DFT results

Calculations on the Al jump along Si(0)–Si(II)–O at a rough interface between Si(001) and SiO₂ (case 8, Si–Si distance 2.30 Å, Si–O–Si angle 132°) with r2SCAN (CP2K, on a learned potential's structure) yield an energy change in the hop of -1.20 eV and a migration barrier of 0.413 eV.
Calculations on the a-SiO₂ model B O migration step at site 30 (path O-Si(IV)-O, Si-O-Si 128°/138°, strain +8.0%) with hybrid DFT (HSE06) yield an energy change in the hop of -2.90 eV and a migration barrier of 1.32 eV.
Calculations on As hopping along Si⁰-Si³⁺-O at a Si(110)/SiO2 interface, model C (entry 9: Si-Si 2.34 Å, Si-O-Si 134°) with charge +1 with r2SCAN (CP2K, on a learned potential's structure) yield an energy change in the hop of 0.885 eV and a migration barrier of 1.09 eV.
Calculations on the O–Si⁴⁺–O migration pathway of C around site 8 at the SiO₂/Si(110) interface (model A, Si–O–Si = 129° and 153°, strain ε = +3.2%) with PET-MAD (a learned potential) yield an energy change in the hop of -0.442 eV and a migration barrier of 1.81 eV.
With PET-MAD (a learned potential), we obtain for beryllium migrating across the O–Si(IV)–O unit around site 9 in SiO₂ glass (model A, 123° and 127° Si–O–Si bridges) an energy change in the hop of -1.56 eV and a migration barrier of 0.394 eV.
With PET-MAD (a learned potential), we obtain for P hopping along Si³⁺-O-Si⁴⁺ at a Si(110)/SiO2 interface, model C (across 5: Si-O-Si 132°) an energy change in the hop of 0.355 eV and a migration barrier of 1.81 eV.
Calculations on P hopping along Si³⁺-CH2(for O)-Si⁴⁺ at a Si(001)/SiO2 interface, model B (across 10: Si-O-Si 138°) with PET-MAD (a learned potential) yield an energy change in the hop of -0.138 eV and a migration barrier of 0.309 eV.
With PET-MAD (a learned potential), we obtain for Si migration along the Si⁰-Si³⁺-O path at the Si(001)/SiO₂ interface under +3.7% strain (model A, entry 1, Si-Si bond length 2.39 Å, Si-O-Si bond angle 118°) an energy change in the hop of 1.63 eV and a migration barrier of 1.73 eV.
Calculations on S hopping along Si⁰-Si¹⁺-O at a Si(110)/SiO2 interface, model D (entry 57: Si-Si 2.41 Å, Si-O-Si 152°) at +3.0% strain with PET-MAD (a learned potential) yield an energy change in the hop of 2.89 eV and a migration barrier of 3.59 eV.